r²SCAN+rVV10 gives layered hexagonal (held flat) GaN with Lu on 33.3% of the cation sites (clamped to the wurtzite phase's (0001) plane at -1% biaxial strain, one quasi-random Ga32Lu16N48 cell) (remark: not checked against measurements) an a lattice parameter of 3.324 Å and a c-axis length of 5.146 Å. DFT (PBEsol) predicts that Zn<sub>0.67</sub>Mg<sub>0.33</sub>O in the NaCl (B1) structure with 4.17% titanium on the metal sites and compensating metal vacancies on 4.17% of them (stress-free, one quasi-random Zn28Mg16Ti2O48 cell) (remark: not checked against measurements) has an a lattice parameter of 4.247 Å. DFT-LDA gives (Be, Ti) co-doped layered hexagonal GaN with 16.7% Be and 16.7% Ti on the cation sites, layers held flat (stress-free, one quasi-random Ga32Be8Ti8N48 cell) (remark: not checked against measurements) an a lattice parameter of 3.231 Å and a c-axis length of 4.586 Å. r2SCAN meta-GGA gives rock salt-type Al<sub>0.67</sub>Sc<sub>0.33</sub>N:Ca,Ti (8.33% Ca, 8.33% Ti, relative to all cations) (stress-free, one quasi-random Al24Sc16Ti4Ca4N48 cell) (remark: not checked against measurements) an a lattice parameter of 4.317 Å.